Computed values

[TASK on r²SCAN geometries] Sb-substituted R3m InGaZnO4 (In-site fraction 4%, dopant density 4.9×10²⁰ cm⁻³), layered Ga/Zn ordering, periodically repeated neutral impurities, r2SCAN lattice of the pure host crystal, spin-orbit coupling not included (remark: not checked against measurements): computed band gap of the undoped host = 2.669 eV, computed gap between the doped cell's filled and empty bands (at the sampled k-points) = 1.080 eV
[TASK on r²SCAN geometries] α-Ga2O3 (R-3c) with Sb on 6.25% of the Ga sites (2.6×10²¹ cm⁻³), periodic array of neutral dopants, at the undoped r2SCAN lattice, no spin-orbit coupling (remark: not checked against measurements): computed band gap of the undoped host = 4.581 eV, computed gap between the doped cell's filled and empty bands (at the sampled k-points) = 2.228 eV
[TASK on r²SCAN geometries] MgZnO2 (Pmc2₁) with 12.5% Nb substitution for Zn (2.6×10²¹ cm⁻³), ordered alloy, periodic neutral dopants, undoped r2SCAN lattice, site symmetry m, no SOC (remark: not checked against measurements): computed band gap of the undoped host = 3.776 eV
[r2SCAN] SiC (polytype 3C, space group F-43m, dopant Zn, Si-site dopant occupancy 6.25%, concentration 3.0×10²¹ cm⁻³), neutral dopants on a regular lattice, r2SCAN cell of the dopant-free crystal, SOC off (remark: not checked against measurements): computed band gap of the undoped host = 1.720 eV
[HSE06 on r²SCAN geometries] wurtzite CdSe (P6₃mc) in which Ga replaces 6.25% of the Cd atoms, a dopant density of 1.1×10²¹ cm⁻³, neutral dopant repeated periodically, cell clamped at the dopant-free r2SCAN+rVV10 lattice, SO coupling ignored (remark: not checked against measurements): computed band gap of the undoped host = 1.568 eV
[TASK on r²SCAN geometries] R-3c α-Ga2O3 with 1.56% Ti_Ga (Ti concentration 6.5×10²⁰ cm⁻³), neutral-dopant supercell, cell held at the pristine r2SCAN lattice, point symmetry 1 at the site, spin-orbit coupling omitted (remark: not checked against measurements): computed band gap of the undoped host = 4.573 eV
[LAK on r²SCAN geometries] Zn2SnO4 (P4122) with Mo on 12.5% of the Zn sites (3.1×10²¹ cm⁻³), periodic array of neutral dopants, site beside 6 O, at the undoped r2SCAN lattice, no spin-orbit coupling (remark: not checked against measurements): computed band gap of the undoped host = 2.266 eV
[HSE06 on r²SCAN geometries] MgZnO2 (Pmc2₁) with 6.25% Nb substitution for Zn (1.3×10²¹ cm⁻³), neutral dopants arranged periodically in an ordered alloy, fixed undoped r2SCAN cell, without spin-orbit interaction (remark: not checked against measurements): computed band gap of the undoped host = 3.844 eV